{"compound": "LaIrSiP", "space_group": "P4/nmm", "method": "GGA-PBEsol", "elastic constant C33 [GPa]": 199.4, "elastic constant C44 [GPa]": 43.49, "ν (Hill average)": 0.264, "longitudinal acoustic velocity (polycrystalline average) [km/s]": 4.988, "transverse acoustic velocity vT in polycrystalline form [km/s]": 2.822, "θD from the mean sound velocity [K]": 347.8}
{"compound": "TiNbCu3Al3", "space_group": "P4mm", "method": "GGA-PBEsol", "elastic constant C33 [GPa]": 172.1, "elastic constant C44 [GPa]": 65.99, "ν (Hill average)": 0.309, "longitudinal acoustic velocity (polycrystalline average) [km/s]": 5.931, "transverse acoustic velocity vT in polycrystalline form [km/s]": 3.117, "θD from the mean sound velocity [K]": 427.0}
{"compound": "ordered TiSSe0.5Te0.5", "space_group": "P3m1", "method": "BEEF-vdW", "elastic constant C33 [GPa]": 12.05, "elastic constant C44 [GPa]": 4.66, "ν (Hill average)": 0.195}
{"compound": "SrPtO3", "space_group": "P6322", "method": "GGA-PBEsol", "elastic constant C33 [GPa]": 304.4, "elastic constant C44 [GPa]": 45.70, "ω_max(Γ) of the simulation cell [cm⁻¹]": 624.1, "ν (Hill average)": 0.312, "longitudinal acoustic velocity (polycrystalline average) [km/s]": 4.623, "transverse acoustic velocity vT in polycrystalline form [km/s]": 2.417}
{"compound": "SrBe2N2", "space_group": "I4/mcm", "method": "GGA-PBEsol", "elastic constant C33 [GPa]": 126.8, "elastic constant C44 [GPa]": 46.53, "ν (Hill average)": 0.230, "longitudinal acoustic velocity (polycrystalline average) [km/s]": 7.393, "transverse acoustic velocity vT in polycrystalline form [km/s]": 4.379, "θD from the mean sound velocity [K]": 636.2}